DFT results

When the reaction Si-CH3 + CH3OH → Si-OCH3 + CH4 of one molecule with one Si-CH3 bond in low-k organosilicate glass (SiCOH) with a 2:3 CH3:Si ratio (Si27C18O45H54 supercell) (at one 1.85 Å bond picked as typical, with the attacked Si bonded to 3 O and 1 C, and the leaving C to 3 H and 1 Si at angles of 111°, 111° and 111° to the bond, at the transition state) is calculated with r2SCAN+rVV10 (remark: the glass is a bond-switching model), the imaginary wavenumber with the rest of the glass held still is 938 cm-1, the distance from the attacked Si to the leaving C is 2.23 Å, the distance from the attacked Si to the molecule's O is 1.82 Å, the distance from the molecule's O to the transferred H is 1.09 Å and the distance from the leaving C to the transferred H is 1.49 Å.
When the reaction Si-H + H2O → Si-OH + H2 of one molecule with one Si-H bond in Si44N62H26 model of a-SiN:H with 20% hydrogen content (at one 1.48 Å bond picked for a low product, with the attacked Si bonded to 1 H and 3 N, and the leaving H to 1 Si, at the transition state) is calculated with r2SCAN+rVV10 (remark: the glass is a bond-switching model), the imaginary wavenumber with the rest of the glass held still is 1082 cm-1, the distance from the attacked Si to the leaving H is 1.73 Å, the distance from the attacked Si to the molecule's O is 1.97 Å, the distance from the molecule's O to the transferred H is 1.22 Å and the distance from the leaving H to the transferred H is 1.01 Å.
We ran r2SCAN+rVV10 on the reaction Si-O + H2 → Si-H + H-O of one molecule with one Si-O bond in Si28B6P4O75 glass (a borophosphosilicate with Si, B and P in the atomic proportions 14:3:2) (at one 1.61 Å bond picked as typical, with the attacked Si bonded to 4 O, and the leaving O to 2 Si at an angle of 137° to the bond, at the transition state) (remark: the glass is a bond-switching model) and found that its imaginary wavenumber with the rest of the glass held still is 828 cm-1, its distance from the attacked Si to the leaving O is 1.80 Å, its distance from the attacked Si to the molecule's attacking H is 1.66 Å, its distance from the molecule's attacking H to the transferred H is 1.26 Å and its distance from the leaving O to the transferred H is 1.07 Å.
We ran r2SCAN+rVV10 on the reaction Si-N + H2 → Si-H + H-N of one molecule with one Si-N bond in amorphous hydrogenated silicon carbonitride (a-SiCN:H) containing 39 at.% hydrogen (Si36N22C28H54 model) (at one 1.78 Å bond picked as typical, with the attacked Si bonded to 3 N and 1 C, and the leaving N to 3 Si at angles of 120° and 125° to the bond, at the transition state) (remark: the glass is a bond-switching model; other bonds change too; the highest of 3 saddles; a higher saddle may lie on the way) and found that its imaginary wavenumber with the rest of the glass held still is 949 cm-1, its distance from the attacked Si to the leaving N is 1.84 Å, its distance from the attacked Si to the molecule's attacking H is 2.81 Å, its distance from the molecule's attacking H to the transferred H is 1.06 Å and its distance from the leaving N to the transferred H is 1.26 Å.
We ran r2SCAN+rVV10 on the reaction Si-Si + NH3 → Si-NH2 + H-Si of one molecule with one Si-Si bond in non-crystalline SiC hydrogenated to 42 at.% H (cell formula Si40C44H60) (at one 2.21 Å bond picked as typical, with the attacked Si bonded to 1 H, 2 C and 1 Si, and the leaving Si to 3 C and 1 Si at angles of 88°, 100° and 115° to the bond, at the transition state) (remark: the glass is a bond-switching model; other bonds change too; the attacked bond doesn't fully break) and found that its imaginary wavenumber with the rest of the glass held still is 1252 cm-1, its distance from the attacked Si to the leaving Si is 2.44 Å, its distance from the attacked Si to the molecule's N is 1.86 Å, its distance from the molecule's N to the transferred H is 1.45 Å and its distance from the leaving Si to the transferred H is 1.77 Å.
When the reaction Si-O + H2O → Si-OH + H-O of one molecule with one Si-O bond in a-SiO2 with a low mass density (at one 1.63 Å bond picked for a low transition state, with the attacked Si bonded to 4 O, and the leaving O to 2 Si at an angle of 125° to the bond, at the transition state) is calculated with r2SCAN+rVV10 (remark: the glass is a bond-switching model), the imaginary wavenumber with the rest of the glass held still is 801 cm-1, the distance from the attacked Si to the leaving O is 1.91 Å, the distance from the attacked Si to the molecule's O is 1.77 Å, the distance from the molecule's O to the transferred H is 1.26 Å and the distance from the leaving O to the transferred H is 1.15 Å.